Simulation summary

compound	symmetry	case	method	result
MoSTe	Cm	+3% uniaxial strain along [010]	r2SCAN+D3(BJ)	distance from molybdenum to the furthest atom in its first coordination sphere 2.734 Å; strain averaged over the two transverse directions -0.691 %
La2CrMoO8	C2	+1% uniaxial strain along [001]	PBEsol	distance from molybdenum to the furthest atom in its first coordination sphere 1.805 Å; strain averaged over the two transverse directions -0.289 %
ZrTiTa2Mo6	Amm2	-1% biaxial strain in the (001) plane	r2SCAN	distance from molybdenum to the furthest atom in its first coordination sphere 3.279 Å; ε_zz (z normal to the (001) plane) 0.990 %
Nb₅VMo₂	C2	-3% uniaxial strain along [100]	r2SCAN	distance from molybdenum to the furthest atom in its first coordination sphere 3.326 Å; strain averaged over the two transverse directions 1.292 %